According to WC, Li2Sb2SeS3 in P1 (remark: doubtful: it includes the strain energy of another functional's geometry) has a formation energy referenced to the C2/c phases of LiSbS2 and LiSbSe2 of 8.922 meV per atom.